According to r²SCAN+D3(BJ), Na$_2$Bi$_2$O$_2$SSe [No. 99] has an E$_f$ of -1.10 eV/atom. At the PET-MAD-S 1.6 (machine-learned potential) level, AgCu$_2$Pt [No. 40] shows an E$_f$ of -0.01 eV/atom. According to DFT-LDA, Al$_2$S$_2$Te [No. 109] (remark: doubtful: it includes the strain energy of another functional's geometry) has an E$_f$ of -0.96 eV/atom. At the DFT-LDA level, BaZn$_2$Ge$_2$ [No. 139] shows an E$_f$ of -0.44 eV/atom. At the r2SCAN meta-GGA level, LaTi$_2$MgC [No. 123] shows an E$_f$ of -0.04 eV/atom. According to r²SCAN+rVV10, Mg$_2$CdZnS$_4$ [No. 121] (remark: doubtful: it includes the strain energy of another functional's geometry) has an E$_f$ of -1.29 eV/atom. At the r2SCAN meta-GGA level, Ga$_2$Al$_3$Sb$_3$As$_2$ [No. 44] shows an E$_f$ of -0.36 eV/atom. According to DFT (PBEsol), Ca2Rh3Zn [R-3m] has an E$_f$ of -0.44 eV/atom.